DFT results

Task: estimate the PBEsol result for InGaN2 (P63mc) (at 6 GPa).
Answer: average electron effective mass 0.09 m_e

Task: estimate the HSE06 result for CsRbNiF₆ (F-43m).
Answer: calculated VBM–CBM gap 4.34 eV